Computed values

According to MACE-MPA-0 (machine-learned potential), lanthanum titanium ruthenium oxide (LaTiRu2O6) in R3 has a bulk modulus B of 174 GPa.

At the r²SCAN level, yttrium scandium indium nitride (YSc2InN4) in P2/m (+2.4% (001) biaxial strain) shows a hole effective mass mh* harmonically averaged over directions of 0.423 m₀, an elastic strain energy of 18.22 meV/atom and a direction-averaged in-plane stress σip (positive for tension) of 9.592 GPa.